Computed values

[r2SCAN] tetragonal K2Rb2Cs2O (I41/acd), wavelength: 633, thickness: 10: redness a* = -5, yellowness b* = 44, chroma C* = 44, share of sunlight that a flat surface absorbs = 35 %, transmittance of daylight through a film 10 nm thick = 93 %, width of the hyperbolic range of photon energy = 0.00 eV
[PBEsol] orthorhombic Zr4Mg3N7 (Cmmm), wavelength: 1064, thickness: 10: redness a* = -3, yellowness b* = -6, chroma C* = 7, share of sunlight that a flat surface absorbs = 66 %, transmittance of daylight through a film 10 nm thick = 62 %, width of the hyperbolic range of photon energy = 0.69 eV
[r2SCAN+rVV10] trigonal HgSiN (P-3m1), wavelength: 633, thickness: 10: redness a* = -2, yellowness b* = 7, chroma C* = 7, share of sunlight that a flat surface absorbs = 37 %, transmittance of daylight through a film 10 nm thick = 69 %, width of the hyperbolic range of photon energy = 1.05 eV
[r2SCAN] rhombohedral MnZnCu3S5 (R3m), wavelength: 555, thickness: 200: redness a* = 32, yellowness b* = -22, chroma C* = 39, share of sunlight that a flat surface absorbs = 49 %, transmittance of daylight through a film 200 nm thick = 27 %